compound & symmetry & functional & hole mass (harmonic mean over directions) [m_e] & shear modulus (Hill average) [GPa] & Young's modulus (Hill average) [GPa] & elastic constant C11 [GPa] & elastic constant C12 [GPa] \\
\hline
H5 In1 Rb2 & P4/mmm & LDA & 0.629 & 13.06 & 32.06 & 37.07 & 1.12 \\